Calculated properties

* ordered GaSe₀.₇₅S₀.₂₅ (P3m1), neutral Ga vacancy (site 1 of 8), 48-atom host supercell, chemical potentials taken from the elemental phases: PET-OMat-S (machine-learned potential) (remark: doubtful: it includes the strain energy of another functional's geometry) formation energy 2.0 eV